{"compound": "gas-phase dissociative electron attachment e⁻ + tBuNH2 → (CH3)2CNH2 + CH3⁻", "system": "parent molecule: tert-butylamine", "method": "ωB97M-V//ωB97X-D3(BJ)", "remark": "not checked against measurements", "thermodynamic threshold energy at 0 K [eV]": 3.39}
{"compound": "In-Ga-Zn oxide (amorphous, 2:3:1 metal atomic ratio)", "system": "In atom (bonded to 6 O; 3.58 Å from the defect) at interstitial H (charge -1; as H on metal; nearest metals In at 1.8 Å, In at 2.1 Å, Ga at 2.9 Å, In at 3.0 Å and Ga at 3.4 Å)", "method": "DFT (r2SCAN)", "remark": "not checked against measurements; a learned potential made the glass; usually not the lowest form at this charge; without the cell's charged background, about 0.2 eV higher per unit of positive charge; with the core hole its sign may differ", "initial-state In 1s binding energy relative to the average for indium in the defect-free film [eV]": 0.23, "In 1s binding energy shift in the initial-state approximation, relative to the same atom without the defect [eV]": -0.12}
{"compound": "rutile SnO2", "space_group": "No. 136", "system": "Si_O center", "method": "hybrid DFT (HSE06)", "remark": "an unsure finite-size correction; the host's gap may be too narrow", "(+6/+4) level relative to the valence band maximum [eV]": 1.51, "(+6/+4) level's depth below the conduction band minimum [eV]": 1.35}
{"compound": "elementary step BF3* + * → BF2* + F* on Mo(321)", "method": "RPBE//rev-vdW-DF2", "remark": "not checked against measurements", "reaction energy for separately adsorbed reactants and products [eV]": -0.49}
{"compound": "monoclinic Ga2O3", "system": "Vac_O–Vac_O center, at O sites with 3 Ga neighbors (average 1.91 Å) and 3 Ga neighbors (average 1.87 Å), spin moment 0 μB in the +2 charge state and 1 μB in the +1 charge state", "method": "hybrid DFT (HSE06)", "remark": "one charge is never the lowest (negative U); the host also self-traps holes; from an extrapolated curve; such barriers missed their lab check, and real ones can be far lower", "Eb (Marcus), hole capture, q = +1 [eV]": 0.93}
{"compound": "a-Al2O3 with a surface OH coverage of 7.2 per nm²", "system": "full inhibitor layer of methanesulfonic acid (bound by MeSO3H + OH* → CH3SO3* + H2O), 1.11 nm² slab cell, inhibitor loading 3.6 molecules/nm²", "method": "ωB97M-V//r2SCAN+rVV10", "remark": "r2SCAN+rVV10 missed its lab check on layers' densities and losses; one patch of a glass that a learned potential made; the slab has a lower form", "mean energy of reaction per molecule [eV]": -1.08, "energy change on re-adsorption of the most loosely bound inhibitor molecule [eV]": -0.83}
{"compound": "amorphous HfO2 with 6.7 OH per nm²", "system": "Cl atom (bonded to Zr) of intact adsorbed ZrCl4, coverage 0.84 per nm²", "method": "r2SCAN ΔSCF on r2SCAN+rVV10 geometries", "remark": "not checked against measurements; one small patch, and a learned potential made the glass; a bond of the surface opens", "ΔEB(Cl 2p3/2) relative to Zr-bonded Cl in ZrCl4 gas [eV]": -3.06, "Cl 2p3/2 XPS shift due to initial-state effects, relative to Zr-bound Cl in ZrCl4 vapor [eV]": -2.05, "final-state term of ΔBE(Cl 2p3/2) vs. gas-phase ZrCl4 (reference Cl bonded to Zr) [eV]": -1.01}
{"compound": "amorphous In-Ga oxide (In:Ga = 3:1)", "system": "O atom (bonded to 3 In at 2.06 to 2.14 Å), defect-free, quenched sample 2", "method": "r2SCAN with semicore states", "remark": "such values missed their lab check; a learned potential made the glass", "¹⁷O quadrupolar coupling constant C_Q [MHz]": -3.02}
{"compound": "interstitial Li in amorphous BN with sp²-hybridized bonding", "system": "charge q = +1, average of all cells", "method": "PBEsol on r2SCAN geometries", "remark": "not checked against measurements; the glass is a bond-switching model", "migration energy barrier to a distance of 10 Å, referenced to the lowest site [eV]": 1.27}
{"compound": "the gas-phase reaction VO(OEt)3 → VO(OEt)2 + OEt", "method": "a collision-limit estimate on CCSD(T)//PBE0-D3(BJ)", "remark": "not checked against measurements", "maximum possible log10 k∞ at 200 °C, k∞ in s⁻¹": -21.2, "maximum possible log10 k∞ at 300 °C, k∞ in s⁻¹": -14.0, "maximum possible log10 k∞ at 400 °C, k∞ in s⁻¹": -8.9}
{"compound": "gaseous CoCl(NH2)", "system": "name: amidochlorocobalt", "method": "r2SCAN-D4//ωB97X-D3(BJ)", "remark": "not checked against measurements; an electronic state is unsure", "vertical ionization potential [eV]": 8.96, "electron affinity (vertical) [eV]": 1.65, "EA_ad [eV]": 1.70}
{"compound": "monoclinic ZrO2", "system": "Mg_Zr center, charge 0, atom: O with 1 O at 1.49 Å, 1 Mg at 2.06 Å and 1 Zr at 2.22 Å, 2.1 Å from the defect", "method": "PBEsol ΔSCF on r2SCAN geometries", "remark": "such values missed their lab check", "oxygen 1s core-electron binding energy minus its value at the same site in the defect-free lattice [eV]": 2.03, "O 1s binding energy minus its site-averaged value in the defect-free lattice [eV]": 1.80}